Calculated properties

[PET-MAD-S 1.6+D3(BJ) (machine-learned potential)] SnZnS2 in P3m1, trigonal: Voigt–Reuss–Hill shear modulus = 19.38 GPa, Hill-averaged Young's modulus = 48.65 GPa, stiffness matrix element C11 = 88.61 GPa, stiffness matrix element C12 = 36.47 GPa, stiffness matrix element C13 = 11.63 GPa, stiffness matrix element C33 = 38.03 GPa
[PET-OMat-S (machine-learned potential)] Ni2AgCu3 in P4/mmm: Voigt–Reuss–Hill shear modulus = 45.76 GPa, Hill-averaged Young's modulus = 124.3 GPa, stiffness matrix element C11 = 211.9 GPa, stiffness matrix element C12 = 92.33 GPa, stiffness matrix element C13 = 137.9 GPa, stiffness matrix element C33 = 158.7 GPa
[MACE-MPA-0 (machine-learned potential)] AgCo2Cu2Al5 in C2/m: Voigt–Reuss–Hill shear modulus = 64.68 GPa, Hill-averaged Young's modulus = 165.4 GPa, Poisson's ratio (Voigt–Reuss–Hill average) = 0.279, aggregate compressional wave velocity VP = 6.067 km s⁻¹, transverse sound velocity vt of the polycrystalline aggregate = 3.360 km s⁻¹, ΘD (elastic) = 460.9 K
[PBEsol] SrEu4Mg in P4/mmm: Voigt–Reuss–Hill shear modulus = 11.94 GPa, Hill-averaged Young's modulus = 29.10 GPa, stiffness matrix element C11 = 31.64 GPa, stiffness matrix element C12 = 5.93 GPa, stiffness matrix element C13 = 14.25 GPa, stiffness matrix element C33 = 23.11 GPa
[PET-OMat-S (machine-learned potential)] Pt3CoGe4 in Pm, monoclinic: Voigt–Reuss–Hill shear modulus = 52.22 GPa, Hill-averaged Young's modulus = 139.4 GPa, Poisson's ratio (Voigt–Reuss–Hill average) = 0.335, aggregate compressional wave velocity VP = 4.157 km s⁻¹, transverse sound velocity vt of the polycrystalline aggregate = 2.071 km s⁻¹, ΘD (elastic) = 274.9 K
[PBEsol] MgLu2SiO6 in R-3, rhombohedral: Voigt–Reuss–Hill shear modulus = 74.39 GPa, Hill-averaged Young's modulus = 192.9 GPa, stiffness matrix element C11 = 321.1 GPa, stiffness matrix element C12 = 127.7 GPa, stiffness matrix element C13 = 57.99 GPa
[vdW-DF2] Al2SSeTe in Cm, monoclinic, same cell size and shape as Ga2SSeTe: Voigt–Reuss–Hill shear modulus = 16.91 GPa, Hill-averaged Young's modulus = 41.20 GPa, Poisson's ratio (Voigt–Reuss–Hill average) = 0.218, aggregate compressional wave velocity VP = 3.776 km s⁻¹, transverse sound velocity vt of the polycrystalline aggregate = 2.267 km s⁻¹
[MACE-MPA-0 (machine-learned potential)] MgBi2O6 in P-31m, trigonal: Voigt–Reuss–Hill shear modulus = 38.98 GPa, Hill-averaged Young's modulus = 103.5 GPa, stiffness matrix element C11 = 190.9 GPa, stiffness matrix element C12 = 105.9 GPa, stiffness matrix element C13 = 59.18 GPa, stiffness matrix element C33 = 116.4 GPa